Simulation summary

TiNiIrZn (F-43m)
functional: DFT (r2SCAN)
electrons per atom (filled shells, Ti 3d): 2.9
band centre from the Fermi level (filled shells, Ti 3d): -2.83 eV
electrons per atom (filled shells, Ni 3d): 8.9
band centre from the Fermi level (filled shells, Ni 3d): -2.25 eV
electrons per atom (filled shells, Ir 5d): 8.2
band centre from the Fermi level (filled shells, Ir 5d): -3.38 eV

copper molybdenum fluoride CuMoF6 (I4/mmm, #139)
functional: r²SCAN+U
electrons per atom (filled shells, Cu 3d): 9.1
band centre from the valence band top (filled shells, Cu 3d): -2.36 eV
electrons per atom (filled shells, Mo 4d): 3.4
band centre from the valence band top (filled shells, Mo 4d): -3.78 eV
electrons per atom (filled shells, F 2p): 5.6
band centre from the valence band top (filled shells, F 2p): -4.38 eV

neptunium iridium phosphide NpIr5P2 (Immm, #71)
functional: DFT (r2SCAN)
electrons per atom (filled shells, P 3p): 3.3
band centre from the Fermi level (filled shells, P 3p): -6.35 eV

barium nickel germanide BaNi2Ge (Pmmn, #59)
functional: DFT (r2SCAN)
electrons per atom (filled shells, Ge 4p): 3.6
band centre from the Fermi level (filled shells, Ge 4p): -3.39 eV

barium actinium gallium sulfide BaAcGaS4 (P21/m, #11)
functional: r²SCAN+rVV10
electrons per atom (filled shells, Ba 5p): 6.0
band centre from the valence band top (filled shells, Ba 5p): -12.48 eV
electrons per atom (filled shells, Ga 4s): 0.9
band centre from the valence band top (filled shells, Ga 4s): -7.93 eV
electrons per atom (filled shells, Ga 4p): 1.8
electrons per atom (filled shells, Ac 6d): 1.7

Ir-Pd-Zn compound IrPd2Zn4 (I4/mmm, #139)
functional: DFT (r2SCAN)
electrons per atom (filled shells, Ir 5d): 8.6
band centre from the Fermi level (filled shells, Ir 5d): -2.58 eV
electrons per atom (filled shells, Pd 4d): 9.6
band centre from the Fermi level (filled shells, Pd 4d): -3.36 eV
electrons per atom (filled shells, Zn 3d): 10
band centre from the Fermi level (filled shells, Zn 3d): -7.30 eV

Ba2Au4SnGe3 (P-4m2)
functional: DFT (r2SCAN)
electrons per atom (filled shells, Ba 5p): 6.0
band centre from the Fermi level (filled shells, Ba 5p): -13.46 eV
electrons per atom (filled shells, Au 5d): 9.6
band centre from the Fermi level (filled shells, Au 5d): -4.85 eV
electrons per atom (filled shells, Sn 5s): 1.6
band centre from the Fermi level (filled shells, Sn 5s): -7.22 eV

Cs3Cu2CdBr9 (P-3m1)
functional: r²SCAN+U+rVV10
electrons per atom (filled shells, Br 4p): 5.6
band centre from the Fermi level (filled shells, Br 4p): -1.77 eV

TaRuAs (F-43m)
functional: DFT (r2SCAN)
electrons per atom (filled shells, Ta 5d): 3.8
band centre from the valence band top (filled shells, Ta 5d): -2.35 eV
electrons per atom (filled shells, Ru 4d): 7.4
band centre from the valence band top (filled shells, Ru 4d): -2.64 eV
electrons per atom (filled shells, As 4s): 1.5
band centre from the valence band top (filled shells, As 4s): -11.82 eV

Ba4Bi3ZnO12 (Im-3m)
functional: DFT (r2SCAN)
electrons per atom (filled shells, Zn 3d): 9.9
band centre from the Fermi level (filled shells, Zn 3d): -5.84 eV
electrons per atom (filled shells, O 2p): 5.1
band centre from the Fermi level (filled shells, O 2p): -3.11 eV

AlY4SeS2 (P2/m, #10)
functional: DFT (r2SCAN)
electrons per atom (filled shells, Y 4d): 2.1
band centre from the Fermi level (filled shells, Y 4d): -3.17 eV
electrons per atom (filled shells, Al 3p): 2.4
band centre from the Fermi level (filled shells, Al 3p): -1.27 eV
electrons per atom (filled shells, Se 4p): 4.6
band centre from the Fermi level (filled shells, Se 4p): -4.72 eV

Mg-Ni-Ga compound Mg2NiGa6 (C2/m, #12)
functional: DFT (r2SCAN)
electrons per atom (filled shells, Ni 3d): 8.9
band centre from the Fermi level (filled shells, Ni 3d): -2.15 eV
electrons per atom (filled shells, Ga 4s): 1.1
band centre from the Fermi level (filled shells, Ga 4s): -6.46 eV
electrons per atom (filled shells, Ga 4p): 2.4
band centre from the Fermi level (filled shells, Ga 4p): -4.02 eV